{"formula": "IrMnAc2O8", "sg": "P-1", "xc": "r2SCAN+U", "mean Bader charge (Mn) [e]": 1.96, "mean Bader charge (Ac) [e]": 2.34, "mean Bader charge (Ir) [e]": 2.22, "mean Bader charge (O) [e]": -1.11}
{"formula": "vanadium ditelluride (VTe2)", "sg": "R3m", "xc": "r2SCAN+rVV10", "formation energy [eV/atom]": -0.41}
{"formula": "Ga3AuMg4", "sg": "P4/mmm", "xc": "DFT (r2SCAN)", "colour CIELAB (L*)": 95, "colour CIELAB (a*)": -4, "colour CIELAB (b*)": 20, "colour CIELAB (C*)": 20}
{"formula": "vanadium dioxide (VO2)", "sg": "C2/c", "xc": "r2SCAN+U", "magnetisation [T]": 0.34}